InAs:Sc (F-43m, N_Sc = 2.8×10²⁰ cm⁻³, 1.56% of In sites), periodically repeated neutral impurity, at the pure host's r2SCAN+rVV10 lattice constants, SOC not included by TASK on r2SCAN geometries (remark: the same calculation in HSE06 missed its lab check) -> theoretical change in the band gap on doping (between the host-like band edges) 0.085 eV